{"formula": "polar Pca2₁ phase of Hf₀.₅Zr₀.₅O₂ with 6.25 cat.% Ge and 6.25 cat.% Ce", "case": "no applied stress, Hf₁₄Zr₁₄Ge₂Ce₂O₆₄ quasirandom supercell (one configuration), homogeneous reversal via polar-spacer layer interchange", "xc": "HSE06 on r²SCAN+rVV10 geometries", "remark": "not checked against measurements; the band's highest image may be no saddle; may be too low, as this method's own top may lie elsewhere; another path to the same state is lower", "ΔE_sw (switching barrier) [meV per formula unit]": 12.5}
{"formula": "α-quartz SiO₂", "case": "N_O–Liᵢ complex, charge -1, spin 1/2, about C1 symmetry, nucleus: O with 2 Si at 1.61 to 1.63 Å, 3.29 Å from the atom with the most spin", "xc": "r²SCAN on HSE06 geometries", "remark": "this charge is never the stable one; in a test radical the isotropic part was over 25% off the all-electron value", "¹⁷O Fermi contact term [MHz]": -18.6, "uniaxial hyperfine constant b of the oxygen-17 nucleus (A∥ = a + 2b) [MHz]": -2.41}
{"formula": "surface step Rh(COD)* → Rh(cyclo[CCH₂CH₂CHCHCH₂CH₂CH])* + H* on Rh(100)", "case": "cod: 1,5-cyclooctadiene", "xc": "RPBE//rev-vdW-DF2", "barrier height from the adsorbed reactant to the transition state [eV]": 0.97}
{"formula": "indium zinc oxide (amorphous, 1 In per 1 Zn)", "case": "In atom (with a share of the trapped electrons; neighbours O at 2.12, 2.13, 2.14 and 2.24 Å; nearest metal Zn at 2.66 Å; 3.12 Å from the defect) at interstitial H (charge -1; as a hydroxyl; nearest metals In at 2.5 Å, In at 2.7 Å, In at 2.8 Å, In at 2.8 Å and In at 3.1 Å)", "xc": "HSE06 ΔSCF on r²SCAN geometries", "remark": "not checked against measurements; a learned potential made the glass; it may ionize in a larger cell; metals trap two of the electrons, and in HSE06 such forms are almost never as stable as charge +1; without the cell's charged background, about 0.2 eV higher per unit of positive charge", "XPS chemical shift ΔE_b of the In 3d level relative to its mean in the defect-free film [eV]": -0.90}
{"formula": "TiSi", "sg": "Pnma", "case": "Zr on Si's site", "xc": "optB86b-vdW on r²SCAN geometries", "remark": "not checked against measurements", "Zr impurity formation energy, referenced to bulk Zr and bulk Si [eV]": 3.56}
{"formula": "β-H elimination from adsorbed CpRu(CO)2(C2H5) to CpRu(CO)2(C2H4)* + H* on Ru(0001) precovered with 3.1 C₂H₅/nm²", "case": "simulation cell of 1.59 nm² in the surface plane", "xc": "rev-vdW-DF2", "remark": "this method missed its lab check on clean surfaces' barriers; the barrier may be too high, as the path starts above the reactants' lowest state; any barrier to entering the layer is left out", "E_a,app (from the gas-phase reactant) [eV]": -1.58}
{"formula": "tetragonal (P42/nmc) HfO2 with Ce on 12.5% of the cation sites", "case": "clamped to the polar phase's (001) plane at 0% biaxial strain, in its own lowest orientation, one quasi-random Hf28Ce4O64 cell", "xc": "HSE06 on r²SCAN+rVV10 geometries", "remark": "not checked against measurements; the tetragonal cell is distorted, and is tetragonal only on average", "highest occupied level relative to that of the polar Pca2_1 film, aligned at the anions [eV]": -0.11, "conduction-band offset relative to the polar Pca21 film (anion-aligned) [eV]": -0.09}
{"formula": "pristine Si₀.₅Ge₀.₅(100) with buckled dimers in a p(2×2) arrangement", "case": "C atom (in C2H5; bonded to 2 H and C, and to Si of the surface) of reacted GaEt3 (split into C4H10Ga (on Ge) and C2H5 (on Si)), surface concentration Γ = 0.82 nm⁻²", "xc": "PBEsol ΔSCF on r²SCAN+rVV10 geometries", "remark": "not checked against measurements; one random arrangement of the alloy; other products may be lower", "core-level binding-energy shift of C 1s with respect to C bonded to 2 H, C and Ga in GaEt3 vapor [eV]": -0.73}
{"formula": "half-reaction [TiOCl₃(H₂O)₂]⁻(aq) + e⁻ ⇌ [TiCl₃(OH)₂(H₂O)]²⁻(aq)", "xc": "r²SCAN-D4/SMD//B3LYP-D4 with 12 explicit outer waters", "remark": "the method's mean absolute error on like measurements is 0.30 V", "E°_red (vs. SHE) [V]": -0.73}
{"formula": "the gas-phase protolysis W((CH3)3CN)2(N(CH3)2)2 + HCOOH → W((CH3)3CN)2(N(CH3)2)(HCOO) + HN(CH3)2", "xc": "r²SCAN-D4//ωB97X-D3(BJ)", "remark": "the same calculation in ωB97M-V missed its lab check on transition metals' reaction enthalpies", "ΔH_rxn at 298 K [kJ/mol]": -39.6}
{"formula": "amorphous-phase In₂O₃", "case": "O atom (bonded to 4 In; 2.63 Å from the defect) at interstitial H (charge -1; as a hydroxyl; nearest metals In at 2.5 Å, In at 2.6 Å, In at 2.8 Å, In at 2.9 Å and In at 3.3 Å)", "xc": "HSE06 on r²SCAN geometries", "remark": "such values missed their lab check; a learned potential made the glass; it may ionize in a larger cell; metals trap two of the electrons, and in HSE06 such forms are almost never as stable as charge +1", "¹⁷O C_Q [MHz]": 4.40}
{"formula": "rearranged form of bare β-Si3N4(0001)", "case": "one impact of a neutral 50 eV Ar atom, incident along the normal, on a line that passes 1.78 Å from N 0.8 Å below the top and 0.46 Å from Si 1.9 Å below the top, slab at 0 K, depths below the host's highest atom, negative above it", "xc": "r²SCAN molecular dynamics", "remark": "one trajectory, not a mean", "potential energy change at 26.7 fs [eV]": 23.35, "potential energy change at 40.5 fs [eV]": 27.52, "potential energy change at 87.9 fs [eV]": 30.11, "potential energy change at 126 fs [eV]": 21.52, "potential energy change at 142.7 fs [eV]": 20.44, "potential energy change at 176.4 fs [eV]": 18.30}